formula	space group	system	method	remark	heat of solution ΔH_sol from the pure element [eV]
cubic Re3As7	Im-3m, No. 229	dilute Sn impurity	DFT-r2SCAN	it replaces As; with a chemical potential of 0.0 eV for the replaced atom	-0.19